KZrNO5 [C2/c]; DFT (PBEsol); ΔH_f: -1.52 eV/atom
Ti4N2AsSb [P-6m2]; HSE06 hybrid DFT; ΔH_f: -1.25 eV/atom
FeNiPt8 [P2/m]; DFT (PBEsol); ΔH_f: -0.07 eV/atom
CaMg5N4 [C2]; r2SCAN meta-GGA; ΔH_f: -0.85 eV/atom
Nb2CSi [Imm2]; vdW-DF2; ΔH_f: -0.05 eV/atom
TiTaNi2Si2 [Amm2]; HSE06 hybrid DFT; ΔH_f: -0.38 eV/atom
CsCdP [P4/nmm]; PET-MAD-S 1.6 (machine-learned potential); ΔH_f: -0.48 eV/atom
Cu2HgGeS2Se2 [Fmm2]; DFT (PBEsol); ΔH_f: -0.28 eV/atom
KAgNaIrH6 [F-43m]; DFT (PBEsol); ΔH_f: -0.16 eV/atom
Mg2Al2Se3Te2 [P-3m1]; HSE06+D3(BJ) (remark: doubtful: it includes the strain energy of another functional's geometry); ΔH_f: -1.00 eV/atom
PbSnZn2Te4 [I-4]; BEEF-vdW; ΔH_f: -0.27 eV/atom
LiAg2In3O6 [C2/m]; DFT (PBEsol); ΔH_f: -1.26 eV/atom
Mo2Cr3Fe [R-3m]; DFT-LDA; ΔH_f: 0.02 eV/atom
TaNbW6 [Cmmm]; BLYP; ΔH_f: -0.08 eV/atom
PtPd2In3 [P4/mmm]; r2SCAN+SOC; ΔH_f: -0.52 eV/atom
Zr2NbCo6Sn3 [Immm]; r2SCAN+rVV10; ΔH_f: -0.38 eV/atom